formula & symmetry & case & experiment & method & result \\
\hline
Gd1 Hg30 Li1 S24 Se8 & Cm & - & - & r2SCAN+rVV10 & density ρ 7.46 g/cm^3; decomposition energy ΔEd (compound minus competing phases) 61 meV atom⁻¹; atomization energy per atom 2.23 eV atom⁻¹ \\
Sb4 Sr11 Te5 & Cc & - & - & r2SCAN+rVV10 & density ρ 4.77 g/cm^3; decomposition energy ΔEd (compound minus competing phases) 40 meV atom⁻¹; atomization energy per atom 3.86 eV atom⁻¹ \\
Hg2 N8 Nb9 & R3m & - & - & r2SCAN & density ρ 9.61 g/cm^3; decomposition energy ΔEd (compound minus competing phases) 91 meV atom⁻¹; atomization energy per atom 6.16 eV atom⁻¹; Fermi-level density of states 0.23 per eV per atom \\
Hf1 Mg1 N3 Ta1 & R3m & - & - & r2SCAN & density ρ 10.73 g/cm^3; decomposition energy ΔEd (compound minus competing phases) 134 meV atom⁻¹; atomization energy per atom 6.52 eV atom⁻¹; Fermi-level density of states 0.06 per eV per atom \\
BaSi5BO2N7 & P1 & - & - & r2SCAN & density ρ 3.86 g/cm^3; decomposition energy ΔEd (compound minus competing phases) 69 meV atom⁻¹; atomization energy per atom 6.09 eV atom⁻¹ \\
Be2 Ga1 N5 Si2 & Cc & - & - & LAK & density ρ 3.94 g/cm^3 \\
Ba7 Bi8 Cl40 Te1 & P2 & no spin & - & HSEsol & density ρ 3.60 g/cm^3 \\
Cu2Ga3Al3TeS9 & P1 & - & - & r2SCAN & density ρ 3.64 g/cm^3; decomposition energy ΔEd (compound minus competing phases) 51 meV atom⁻¹; atomization energy per atom 3.97 eV atom⁻¹ \\
LaUSe2 & R-3m & - & - & r2SCAN & density ρ 8.16 g/cm^3; atomization energy per atom 5.45 eV atom⁻¹; Fermi-level density of states 0.68 per eV per atom \\
N3 Sc4 Tl2 & P-3m1 & - & - & r2SCAN & density ρ 7.50 g/cm^3; atomization energy per atom 5.32 eV atom⁻¹; Fermi-level density of states 0.388 per eV per atom \\
InGa5Sb29 & P3m1 & - & - & PBEsol & density ρ 6.45 g/cm^3; decomposition energy ΔEd (compound minus competing phases) 27 meV atom⁻¹; Fermi-level density of states 0.25 per eV per atom \\
O4 Pm2 Se1 Si1 & Pbcm & - & - & r2SCAN & density ρ 6.34 g/cm^3; decomposition energy ΔEd (compound minus competing phases) -53 meV atom⁻¹ \\
La1 Pr1 Sn6 & Fm-3m & - & - & r2SCAN & density ρ 7.50 g/cm^3; decomposition energy ΔEd (compound minus competing phases) 19 meV atom⁻¹; Fermi-level density of states 0.69 per eV per atom \\
Be1 Cl12 Hf6 & R-3 & - & - & r2SCAN+rVV10 & density ρ 5.88 g/cm^3; atomization energy per atom 5.00 eV atom⁻¹ \\
CsRbCa2HfNb2O10 & Pmc21 & - & - & r2SCAN & density ρ 5.49 g/cm^3; decomposition energy ΔEd (compound minus competing phases) 2 meV atom⁻¹; atomization energy per atom 6.20 eV atom⁻¹ \\
Na8Ca2Zr26N39 & P1 & - & - & r2SCAN & density ρ 5.22 g/cm^3; decomposition energy ΔEd (compound minus competing phases) 39 meV atom⁻¹; atomization energy per atom 6.26 eV atom⁻¹; Fermi-level density of states 0.21 per eV per atom \\
Ag1 Nb3 & C2/m & - & - & r2SCAN & density ρ 9.01 g/cm^3; decomposition energy ΔEd (compound minus competing phases) 25 meV atom⁻¹; atomization energy per atom 5.52 eV atom⁻¹; Fermi-level density of states 1.04 per eV per atom \\
Bi4 O12 Sr1 Zn1 & P21/m & - & - & r2SCAN+rVV10 & density ρ 7.32 g/cm^3; decomposition energy ΔEd (compound minus competing phases) 93 meV atom⁻¹; atomization energy per atom 3.95 eV atom⁻¹ \\
Hf3 Pt4 & R-3 & - & - & r2SCAN & density ρ 17.57 g/cm^3; decomposition energy ΔEd (compound minus competing phases) 31 meV atom⁻¹; atomization energy per atom 7.15 eV atom⁻¹; Fermi-level density of states 0.48 per eV per atom \\
Y7Cu16TiO32 & P1 & - & - & r2SCAN+U & density ρ 6.11 g/cm^3; decomposition energy ΔEd (compound minus competing phases) 25 meV atom⁻¹ \\
germanium disulfide & I-4 & - & GeS2 (orthorhombic, Fdd2): density = 3.01 g/cm³ (298 K); GeS2 (phase not stated): cohesive energy = 3.63 eV per atom (heats of formation) & r2SCAN+rVV10 & density ρ 2.29 g/cm^3; decomposition energy ΔEd (compound minus competing phases) 47 meV atom⁻¹; atomization energy per atom 3.76 eV atom⁻¹ \\
thallium metavanadate & Pnma & - & TlVO3 (Pbcm): density = 6.09 g/cm³ (290 K) & r2SCAN & density ρ 5.48 g/cm^3; decomposition energy ΔEd (compound minus competing phases) 13 meV atom⁻¹; atomization energy per atom 5.15 eV atom⁻¹ \\
Cu4 Na1 Sn2 Zn5 & P4/mbm & - & - & r2SCAN & density ρ 7.42 g/cm^3; decomposition energy ΔEd (compound minus competing phases) 81 meV atom⁻¹; atomization energy per atom 2.59 eV atom⁻¹; Fermi-level density of states 0.23 per eV per atom \\
Ba4 Mn3 O28 P8 Ti1 & P1 & - & - & r2SCAN+U & density ρ 4.16 g/cm^3; decomposition energy ΔEd (compound minus competing phases) 27 meV atom⁻¹ \\
B2 C2 Sr1 & I4/mcm & - & - & r2SCAN & density ρ 3.72 g/cm^3; decomposition energy ΔEd (compound minus competing phases) 6 meV atom⁻¹; atomization energy per atom 6.25 eV atom⁻¹ \\
C4 Mo1 W3 & Fmm2 & - & - & r2SCAN & density ρ 13.89 g/cm^3; decomposition energy ΔEd (compound minus competing phases) 1 meV atom⁻¹; atomization energy per atom 7.67 eV atom⁻¹; Fermi-level density of states 0.15 per eV per atom \\
N8 Sc3 Zr5 & R-3m & - & - & r2SCAN & density ρ 6.19 g/cm^3; decomposition energy ΔEd (compound minus competing phases) 7 meV atom⁻¹; atomization energy per atom 6.99 eV atom⁻¹; Fermi-level density of states 0.24 per eV per atom \\
C15 ScFe2 & - & - & - & r2SCAN & density ρ 5.96 g/cm^3; decomposition energy ΔEd (compound minus competing phases) -76 meV atom⁻¹; atomization energy per atom 4.62 eV atom⁻¹; Fermi-level density of states 0.63 per eV per atom \\
ZrTa2Ga2C2 & P63/mmc & - & - & r2SCAN & density ρ 9.79 g/cm^3; decomposition energy ΔEd (compound minus competing phases) 60 meV atom⁻¹; atomization energy per atom 6.69 eV atom⁻¹; Fermi-level density of states 0.29 per eV per atom \\
Hf10SnO21 & P-1 & - & - & r2SCAN & density ρ 9.62 g/cm^3; atomization energy per atom 7.55 eV atom⁻¹ \\
Mg3Si2Te6 & P-31c & - & - & r2SCAN+rVV10 & density ρ 4.70 g/cm^3; decomposition energy ΔEd (compound minus competing phases) -12 meV atom⁻¹; atomization energy per atom 3.35 eV atom⁻¹ \\
6H-perovskite Ba3ZrIr2O9 & - & - & - & r2SCAN & density ρ 8.19 g/cm^3; atomization energy per atom 5.89 eV atom⁻¹; Fermi-level density of states 0.053 per eV per atom \\